Computed values

At the HISS level, V(Sn)^0 in Ba4SnP [P4/mmm] (24-atom supercell) shows a D(E) averaged from about 0.4 eV below to about 0.4 eV above E_F of 0.598 states/eV per atom. At the OFR2 level, Sb(Ir) in NiAs-type IrSn [P63/mmc] (Sb doping level: 8.33%) shows a D(E) averaged from about 0.4 eV below to about 0.4 eV above E_F of 0.494 states/eV per atom. According to DFT-HSE06, Co(Pd) in WPd12 [Im-3] (1 out of 24) has a D(E) averaged from about 0.4 eV below to about 0.4 eV above E_F of 0.542 states/eV per atom, a spin polarisation of the electronic states near the Fermi level of -4.87 %, a total spin moment m_s of the cell of 3.263 μB and a maximum spin magnetic moment on a single atom of 2.650 μB. According to optB88-vdW, V(S)^0 (site 4 of 4) in Ti3S4Se2 [P3m1] (36-atom supercell) has a D(E) averaged from about 0.4 eV below to about 0.4 eV above E_F of 0.475 states/eV per atom. At the DFT-HSE06 level, Pt substituting for Au in BaAuGe [P213] (25% Pt) shows a D(E) averaged from about 0.4 eV below to about 0.4 eV above E_F of 0.392 states/eV per atom. According to DFT-r2SCAN, Mn(Ti) in TiNb2Ru3 [P4/mmm] (1 out of 4) has a D(E) averaged from about 0.4 eV below to about 0.4 eV above E_F of 0.841 states/eV per atom, a spin polarisation of the electronic states near the Fermi level of 15.82 %, a total spin moment m_s of the cell of 6.2 μB and a maximum spin magnetic moment on a single atom of 4.062 μB. According to DFT-r2SCAN, a substitutional vanadium impurity at the chromium site in PdCrO4 [I41md] (1 out of 4) has a D(E) averaged from about 0.4 eV below to about 0.4 eV above E_F of 0.259 states/eV per atom, a spin polarisation of the electronic states near the Fermi level of 91.87 %, a total spin moment m_s of the cell of 7 μB and a maximum spin magnetic moment on a single atom of 2.040 μB. According to vdW-DF2, V(Au)^0 (next to 6 Ag and 7 Au) in PtAu8Ag6 [R-3] (30-atom supercell) has a D(E) averaged from about 0.4 eV below to about 0.4 eV above E_F of 0.278 states/eV per atom. At the DFT-r2SCAN level, Hf3Se4 [P-1] shows a D(E) averaged from about 0.4 eV below to about 0.4 eV above E_F of 0.450 states/eV per atom. At the rSCAN level, Al(Ga) (5-fold site) in Ca2Ir4ZnGa3 [P-4m2] (Al doping level: 16.7%) shows a D(E) averaged from about 0.4 eV below to about 0.4 eV above E_F of 0.345 states/eV per atom. At the DFT-PBEsol level, V(Ge)^0 (site 1 of 5) in Zr4AlGe7 [C2] (48-atom supercell) (remark: doubtful: it relaxed to a cell whose proportions differ from the given one's by over 8%) shows a D(E) averaged from about 0.4 eV below to about 0.4 eV above E_F of 0.302 states/eV per atom. At the r2SCAN+rVV10 level, Co(Pt) in PtAg3 [Pm-3m] (1 out of 8) shows a D(E) averaged from about 0.4 eV below to about 0.4 eV above E_F of 0.283 states/eV per atom, a spin polarisation of the electronic states near the Fermi level of -6.46 %, a total spin moment m_s of the cell of 1.94 μB and a maximum spin magnetic moment on a single atom of 2.043 μB. At the DFT-PBEsol level, Cu(Co) (next to 6 Co and 6 Pd) in Co2Pd3Ni2 [R3m] (Cu doping level: 25%) shows a D(E) averaged from about 0.4 eV below to about 0.4 eV above E_F of 1.206 states/eV per atom, a spin polarisation of the electronic states near the Fermi level of -55.61 %, a total spin moment m_s of the cell of 9.557 μB and a maximum spin magnetic moment on a single atom of 1.955 μB. According to HSE03, V(C)^0 (site 2 of 6) in Cr3WMo2C6 [P3m1] (48-atom supercell) has a D(E) averaged from about 0.4 eV below to about 0.4 eV above E_F of 0.235 states/eV per atom. At the r2SCAN-L level, Se(S) (site 1 of 4) in TaSn3S8 [P2/m] (1 out of 16) shows a D(E) averaged from about 0.4 eV below to about 0.4 eV above E_F of 0.171 states/eV per atom. According to vdW-DF3-opt1, SnPtS2Te2 [P3m1] has a D(E) averaged from about 0.4 eV below to about 0.4 eV above E_F of 0.299 states/eV per atom. According to DFT-r2SCAN, V(Sn)^0 (10-fold site) in ZrTi6Sn4 [R-3m] (33-atom supercell) has a D(E) averaged from about 0.4 eV below to about 0.4 eV above E_F of 1.024 states/eV per atom. At the DFT-HSE06 level, LaMn2BSi2 [P4/mmm] shows a D(E) averaged from about 0.4 eV below to about 0.4 eV above E_F of 0.229 states/eV per atom. According to DFT-HSE06, Ru substituting for Fe in MnFe2Ga3 [Cmmm] (1 in 12) has a D(E) averaged from about 0.4 eV below to about 0.4 eV above E_F of 0.250 states/eV per atom, a spin polarisation of the electronic states near the Fermi level of -3.09 %, a total spin moment m_s of the cell of 1.309 μB and a maximum spin magnetic moment on a single atom of 3.906 μB. At the r2SCAN+SOC level, Zr(Hf) in Ca3HfPd4 [P4/mmm] (1 out of 4) (remark: doubtful) shows a D(E) averaged from about 0.4 eV below to about 0.4 eV above E_F of 0.484 states/eV per atom. At the DFT-HSE06 level, V(Hf)^0 in HfPt6Ag [P4/mmm] (32-atom supercell) shows a D(E) averaged from about 0.4 eV below to about 0.4 eV above E_F of 0.692 states/eV per atom. According to DFT-r2SCAN, Al(Sn) (site 3 of 3) in Sn3Ge5 [Cm] (1 out of 12) has a D(E) averaged from about 0.4 eV below to about 0.4 eV above E_F of 0.119 states/eV per atom. At the DFT-r2SCAN level, Fe(Mn) in CrMnAs [P4/nmm] (1 out of 8) shows a D(E) averaged from about 0.4 eV below to about 0.4 eV above E_F of 0.633 states/eV per atom, a spin polarisation of the electronic states near the Fermi level of -2.90 %, a total spin moment m_s of the cell of 0.594 μB and a maximum spin magnetic moment on a single atom of 3.546 μB. According to r2SCAN+SOC, Cu substituting for Li in Li2MgIn [Fm-3m] (1 in 16) has a D(E) averaged from about 0.4 eV below to about 0.4 eV above E_F of 0.265 states/eV per atom.